DFT results

We ran r2SCAN meta-GGA on Ti3CO3 (space group P21/m) and found that its principal EFG component V_zz at the C site is 0.25 ×10²¹ V/m² and its quadrupole asymmetry parameter for carbon is 0.76.
When Na4CrIr3S8 (space group R-3m) is calculated with r2SCAN meta-GGA, the principal EFG component V_zz at the Cr site is 2.08 ×10²¹ V/m², the quadrupole asymmetry parameter for chromium is 0.01, the Cr quadrupolar coupling magnitude is 7.53 MHz and the highest Cr NQR frequency is 3.77 MHz.
We ran r2SCAN meta-GGA on CrRhIr2 (space group Ama2) and found that its principal EFG component V_zz at the Cr site is 0.81 ×10²¹ V/m², its quadrupole asymmetry parameter for chromium is 0.34, its Cr quadrupolar coupling magnitude is 2.93 MHz, its highest Cr NQR frequency is 1.49 MHz, its principal EFG component V_zz at the Rh site is -1.06 ×10²¹ V/m² and its quadrupole asymmetry parameter for rhodium is 0.89.
When Ba2TmCu3O6 (space group P4/mmm) is calculated with r2SCAN+U, the principal EFG component V_zz at the Ba site is 14.4 ×10²¹ V/m², the quadrupole asymmetry parameter for barium is 0.00, the Ba quadrupolar coupling magnitude is 82.3 MHz and the highest Ba NQR frequency is 41.2 MHz.